{"formula": "Zn3SeTe2", "sg": "I-4m2", "case": "uniaxial strain ε = -1.2% along [001]", "xc": "Stillinger-Weber (force field)", "E_strain [meV/atom]": 0.663, "axial stress under uniaxial loading (tensile positive) [GPa]": -0.663}